Simulation summary

- freestanding ZrO2 membrane with (001) faces and 2 cation layers, derived from the polar oIII polymorph (Pca2_1), polar axis c, with 2 H2O taken up on each face per 27 Å² cell: r2SCAN+rVV10 (remark: not checked against measurements; it may have no barrier to the lower form; sensitive to the arrangement of H; only metastable) vacuum level offset ΔE_vac (positive polar face minus negative polar face) -0.26 eV
- freestanding Hf0.5Zr0.5O2 membrane with (101) faces and 6 cation layers, derived from the polar oIII polymorph (Pca2_1), polar axis c, Hf and Zr in alternate planes, 1×2 cell, with 1 × (O²⁻ added on the positive face and O²⁻ taken off on the negative face) per 74 Å² cell: HSE06 on r2SCAN+rVV10 geometries (remark: not checked against measurements) vacuum level offset ΔE_vac (positive polar face minus negative polar face) 0.39 eV
- a free-standing (101) film of 8 cation layers cut from polar orthorhombic (Pca21) HfO2, polar axis c, with 2 × (F⁻ added on the positive face and O replaced by F on the negative face) per 36 Å² cell: LDA on r2SCAN+rVV10 geometries (remark: not checked against measurements; it may have no barrier to the lower form; only metastable) vacuum level offset ΔE_vac (positive polar face minus negative polar face) 0.49 eV
- isolated GaN(0001) slab of 6 cation planes built from the P6_3mc wurtzite phase, 2×2 cell, with 1 × (OH⁻ added on the positive face and H⁺ added on the negative face) per 35 Å² cell: PBEsol on r2SCAN+rVV10 geometries (remark: not checked against measurements; unsure, as the film's gap is nearly or fully closed in r2SCAN+rVV10; without spin, though a triplet is lower in r2SCAN+rVV10; it may have no barrier to the lower form; sensitive to the arrangement of H; only metastable) vacuum level offset ΔE_vac (positive polar face minus negative polar face) -2.25 eV